According to DFT (r2SCAN), Mg2IrTcO6 (space group P2_1/c, #14) has a bulk modulus of 205 GPa. At the hybrid DFT (HSE06) level, AcSiBO5 (space group Pc, #7) (nonmagnetic calculation) shows a calculated least direct gap of 6.65 eV and a density of 6.01 g/cm³.